Computed values

B2GP-PLYP-D3(BJ)//ωB97X-D3(BJ) gives the gas-phase dissociative electron attachment e⁻ + Mo(CO)4(NMe3) → Mo(CO)3(NMe3)⁻ + CO (remark: not checked against measurements) a 0 K thermochemical threshold energy of 0.87 eV. PBE0-D3(BJ)//ωB97X-D3(BJ) gives the gas-phase dissociative electron attachment e⁻ + CH2NH2 → NH2 + CH2⁻ (parent molecule: aminomethyl radical) (remark: not checked against measurements) a 0 K thermochemical threshold energy of 3.83 eV. ωB97M-V//ωB97X-D3(BJ) gives the process TiClBr3(g) + e⁻ → TiClBr2(g) + Br⁺(g) + 2e⁻ (remark: not checked against measurements; unsure, as CCSD(T) disagrees) a 0 K thermochemical threshold energy of 14.55 eV. r2SCAN-D4//ωB97X-D3(BJ) predicts that the gas-phase ion-pair formation e⁻ + Rh(hfac) → Rh⁺ + hfac⁻ + e⁻ (hfac: hexafluoroacetylacetonato) (remark: not checked against measurements; a ground state's spin is unsure; an atom's spin-orbit lowering may be too small) has a 0 K thermochemical threshold energy of 7.46 eV.